When an O atom (bonded to 2 Ga and 1 Zn; to 1 In, 2 Ga and 1 Zn without the defect; 3.96 Å from the defect) at an O vacancy (charge +2; the missing O was bonded to 1 In and 3 Zn; nearest metals Zn at 2.0 Å, Zn at 2.5 Å, In at 2.5 Å, Zn at 2.9 Å and Zn at 3.2 Å) in InGaZnO4 (amorphous, low density, 4.75 g/cm³) is calculated with DFT (r2SCAN) (remark: not checked against measurements; a learned potential made the glass; without the cell's charged background, about 0.2 eV higher per unit of positive charge; with the core hole its sign may differ), the O 1s binding energy shift without final-state effects, relative to the O average in the defect-free film is 0.60 eV and the initial-state contribution to the O 1s binding energy shift, referenced to the same atom with no defect present is -0.04 eV.
When an O atom (bonded to 1 In and 3 Zn; 3.17 Å from the defect) at interstitial H (charge +1; as a hydroxyl; nearest metals Zn at 2.3 Å, Zn at 2.5 Å, Zn at 2.5 Å, In at 2.6 Å and Zn at 2.7 Å) in amorphous InZnO_x (In/Zn = 1/2) is calculated with DFT (r2SCAN) (remark: not checked against measurements; a learned potential made the glass; without the cell's charged background, about 0.2 eV higher per unit of positive charge; with the core hole its sign may differ), the O 1s binding energy shift without final-state effects, relative to the O average in the defect-free film is 0.33 eV and the initial-state contribution to the O 1s binding energy shift, referenced to the same atom with no defect present is 0.35 eV.
When an O vacancy (charge +2) in amorphous 3:1:1 indium-gallium-zinc oxide is calculated with DFT (r2SCAN) (remark: not checked against measurements; a learned potential made the glass; without the cell's charged background, about 0.2 eV higher per unit of positive charge; with the core hole its sign may differ; some sites aren't minima in HSE06; some sites include a lasting rearrangement of the glass), the average over 34 defect sites of the mean initial-state O 1s core-level binding-energy shift of O atoms within 4 Å of the defect, relative to the same atoms without the defect is 0.21 eV, the defect-induced change in the average initial-state 1s binding energy of the same oxygen atoms within 4 Å of the defect (minimum across 34 sites) is -0.02 eV and the initial-state O 1s binding energy shift (averaged over O atoms within 4 Å of the defect, relative to the same atoms in the defect-free structure, maximum of 34 sites) is 0.42 eV.
When an O atom (bonded to 2 In and 2 Zn; 3.70 Å from the defect) at an O vacancy holding one H (charge -1; as H on metal; the missing O was bonded to 3 In; nearest metals In at 1.7 Å, In at 2.3 Å, In at 2.5 Å, In at 3.0 Å and In at 3.0 Å) in amorphous InZnO_x (In/Zn = 2/1) is calculated with DFT (r2SCAN) (remark: not checked against measurements; a learned potential made the glass; the structure isn't a minimum in HSE06; it may ionize in a larger cell; metals trap two of the electrons, and in HSE06 such forms are almost never as stable as charge +1; without the cell's charged background, about 0.2 eV higher per unit of positive charge; with the core hole its sign may differ), the O 1s binding energy shift without final-state effects, relative to the O average in the defect-free film is 0.33 eV and the initial-state contribution to the O 1s binding energy shift, referenced to the same atom with no defect present is -0.30 eV.
When an O atom (bonded to 1 In and 3 Zn; 3.63 Å from the defect) at interstitial H (charge +1; as a hydroxyl; nearest metals Zn at 2.3 Å, Zn at 2.4 Å, Zn at 2.5 Å, Zn at 2.8 Å and In at 3.3 Å) in amorphous In-Zn oxide (In:Zn = 1:3) is calculated with DFT (r2SCAN) (remark: not checked against measurements; a learned potential made the glass; includes a lasting rearrangement of the glass; without the cell's charged background, about 0.2 eV higher per unit of positive charge; with the core hole its sign may differ), the O 1s binding energy shift without final-state effects, relative to the O average in the defect-free film is 0.02 eV and the initial-state contribution to the O 1s binding energy shift, referenced to the same atom with no defect present is 0.11 eV.
We ran DFT (r2SCAN) on an O atom (bonded to 3 Ga; 2.60 Å from the defect) at an O vacancy holding one H (charge +1; as H on metal; the missing O was bonded to 2 Ga and 1 Zn; nearest metals Ga at 1.7 Å, Zn at 1.8 Å, Ga at 3.0 Å, Zn at 3.3 Å and Ga at 3.5 Å) in amorphous GaZnO_x (Ga/Zn = 2/1) (remark: not checked against measurements; a learned potential made the glass; without the cell's charged background, about 0.2 eV higher per unit of positive charge; with the core hole its sign may differ) and found that its O 1s binding energy shift without final-state effects, relative to the O average in the defect-free film is -0.20 eV and its initial-state contribution to the O 1s binding energy shift, referenced to the same atom with no defect present is -0.11 eV.
When an O atom (bonded to 1 In and 2 Zn; 2.88 Å from the defect) at an O vacancy with one H 3.4 Å away (charge -1; as H on metal; the missing O was bonded to 1 In, 1 Ga and 2 Zn; the metals nearest to the vacant site are In at 1.4 Å, In at 2.1 Å, In at 2.1 Å, Zn at 3.0 Å and Ga at 3.4 Å) in amorphous In-Ga-Zn oxide (In:Ga:Zn = 4:2:3) is calculated with DFT (r2SCAN) (remark: not checked against measurements; a learned potential made the glass; metals trap two of the electrons, and in HSE06 such forms are almost never as stable as charge +1; without the cell's charged background, about 0.2 eV higher per unit of positive charge; with the core hole its sign may differ), the O 1s binding energy shift without final-state effects, relative to the O average in the defect-free film is 0.06 eV and the initial-state contribution to the O 1s binding energy shift, referenced to the same atom with no defect present is -0.02 eV.
When an O atom (bonded to 3 Ga; 3.41 Å from the defect) at interstitial H (charge -1; as a hydroxyl; nearest metals Ga at 2.5 Å, Ga at 2.5 Å, Ga at 2.5 Å, Zn at 2.6 Å and Ga at 3.2 Å) in amorphous GaZnO_x (Ga/Zn = 5/1) is calculated with DFT (r2SCAN) (remark: not checked against measurements; a learned potential made the glass; metals trap two of the electrons; without the cell's charged background, about 0.2 eV higher per unit of positive charge; with the core hole its sign may differ), the O 1s binding energy shift without final-state effects, relative to the O average in the defect-free film is -0.15 eV and the initial-state contribution to the O 1s binding energy shift, referenced to the same atom with no defect present is -0.14 eV.